Calculations on CaCu4As2 (R-3m) (+6.75% shear strain between [0001] and [1-100]) with DFT (PBEsol) (remark: without LO-TO splitting) yield a highest-frequency Γ mode without LO–TO splitting of 243 1/cm.
Calculations on ordered Ba₀.₅Ca₀.₅C₂N₂S₂ (C2, monoclinic) with HSE06 hybrid DFT yield an average of the 8 shortest interatomic distances from the Ba site of 3.076 Å.